r²SCAN+rVV10 run on (2×2)-O/Ru(0001) (0.25 ML, hcp hollow), surface Ru atom (bonded to H, O and 9 Ru, and to C of the adsorbate; 1.0 Å below the adsorbate-free surface's top heavy atom) beside the adsorbed product of the step RuCp2 → C10H9Ru* + H* (RuCp2 dissociates at a C-H bond of a ring), surface coverage 0.99 nm⁻² (remark: the product may have lower forms) finished: d_Ru-H = 1.84 angstrom, d_Ru-O = 2.06 angstrom, min. Ru-Ru bond distance = 2.59 angstrom, upper end of the Ru–Ru bond-length range = 2.85 angstrom, ruthenium–carbon bond distance to the adsorbate = 2.07 angstrom